Simulation summary

V3O5F3 [Cc] | r2SCAN+U | m<sub>e</sub>*: 3.10 mₑ
CsMnCl<sub>3</sub> [R-3m] | r2SCAN+U+rVV10 | m<sub>e</sub>*: 9.20 mₑ
Li<sub>3</sub>V(PO<sub>4</sub>)<sub>2</sub> [P-1] | r2SCAN+U | m<sub>e</sub>*: 40.00 mₑ
Li<sub>4</sub>CrSbPo<sub>2</sub>O<sub>12</sub> [P1] | DFT (r2SCAN) | m<sub>e</sub>*: 6.50 mₑ
ordered CsYTe<sub>1.5</sub>Se<sub>0.5</sub> [P3m1] | r2SCAN+rVV10 | m<sub>e</sub>*: 0.50 mₑ
Sr<sub>2</sub>(CN<sub>2</sub>)Cl<sub>2</sub> [C2/m] | DFT (r2SCAN) | m<sub>e</sub>*: 0.51 mₑ
C<sub>14</sub>H<sub>14</sub>F<sub>6</sub>N<sub>2</sub>O<sub>6</sub>S<sub>2</sub> [P-1] | r2SCAN+rVV10 | m<sub>e</sub>*: 37.00 mₑ
CsLiHgS2 [Cmme] | r2SCAN+rVV10 | m<sub>e</sub>*: 0.54 mₑ
Na2MnI2Br2 [Cmmm] | r2SCAN+U+rVV10 | m<sub>e</sub>*: 1.60 mₑ
BiRh(SeO<sub>3</sub>)<sub>3</sub> [P2<sub>1</sub>2<sub>1</sub>2<sub>1</sub>] | DFT (r2SCAN) | m<sub>e</sub>*: 1.20 mₑ
Na<sub>4</sub>NiU<sub>3</sub>N<sub>8</sub> [C2/m] | DFT (r2SCAN) | m<sub>e</sub>*: 5.40 mₑ
ZnIn2CrF6 [I4/mmm] | r2SCAN+U | m<sub>e</sub>*: 0.45 mₑ
Cs<sub>2</sub>CdVBr<sub>6</sub> [Fm-3m] | r2SCAN+U+rVV10 | m<sub>e</sub>*: 0.31 mₑ
PbZnMnF<sub>6</sub> [P-31c] | r2SCAN+U | m<sub>e</sub>*: 0.63 mₑ
RbPbMnBr5 [C2/c] | r2SCAN+U+rVV10 | m<sub>e</sub>*: 1.90 mₑ
Rb<sub>2</sub>GeS<sub>3</sub> [C2/m] | r2SCAN+rVV10 | m<sub>e</sub>*: 1.20 mₑ
K<sub>3</sub>TaSe<sub>4</sub> [Pnma] | r2SCAN+rVV10 | m<sub>e</sub>*: 2.40 mₑ
Ag<sub>2</sub>TiF<sub>6</sub> [P4<sub>2</sub>/mnm] | DFT (r2SCAN) | m<sub>e</sub>*: 6.70 mₑ
BiScS<sub>3</sub> [P2<sub>1</sub>/m] | r2SCAN+rVV10 | m<sub>e</sub>*: 0.65 mₑ
Zn<sub>2</sub>FeV<sub>3</sub>O<sub>11</sub> [P-1] | r2SCAN+U | m<sub>e</sub>*: 39.00 mₑ
Ba2NbVS6 [C2/m] | DFT (r2SCAN) | m<sub>e</sub>*: 0.87 mₑ
Sr<sub>4</sub>Sn<sub>2</sub>Se<sub>9</sub> [Pbam] | r2SCAN+rVV10 | m<sub>e</sub>*: 0.60 mₑ
ZnMnIrO<sub>6</sub> [P-31c] | r2SCAN+U | m<sub>e</sub>*: 3.20 mₑ
Cs<sub>2</sub>KBi [P6<sub>3</sub>/mmc] | r2SCAN+rVV10 | m<sub>e</sub>*: 0.17 mₑ